{"compound": "Co2Ga3Hf3", "space_group": "No. 189", "method": "PET-OMat-S (machine-learned potential)", "bulk modulus [GPa]": 130}
{"compound": "Bi3CuLa2Rh4", "space_group": "No. 115", "method": "HSE", "density of states within about 0.2 eV of the Fermi level [states/eV per atom]": 0.368}
{"compound": "WSn2S6", "space_group": "C2/m", "method": "HLE17", "density of states within about 0.2 eV of the Fermi level [states/eV per atom]": 0.537}
{"compound": "1T-S2Ti", "system": "uniaxial strain ε = +2% along [0001]", "method": "rev-vdW-DF2", "density of states within about 0.2 eV of the Fermi level [states/eV per atom]": 0.174, "mean Fermi velocity [10⁵ m/s]": 2.941, "energy relative to the unstrained cell [meV/atom]": 0.427, "uniaxial stress, positive in tension [GPa]": 0.679}
{"compound": "HfOSn2Ti5", "space_group": "No. 8", "system": "lattice parameters set to Ti5CrSn2O values", "method": "GGA-PBEsol", "density of states within about 0.2 eV of the Fermi level [states/eV per atom]": 0.797}
{"compound": "R-Nb2O5", "space_group": "C2/m", "system": "+1.5% biaxial strain in the (100) plane, other dimensions held", "method": "GGA-PBEsol", "hole mass (harmonic mean over directions) [m_e]": 2.013, "energy relative to the unstrained cell [meV/atom]": 6.276, "mean in-plane stress, positive in tension [GPa]": 4.562}
{"compound": "Hf2VPt", "space_group": "P4/mmm", "method": "BEEF-vdW", "volume [Å³ per atom]": 18.0}
{"compound": "SnPt2S2Se4", "space_group": "Cm", "method": "rev-vdW-DF2", "volume [Å³ per atom]": 21.8}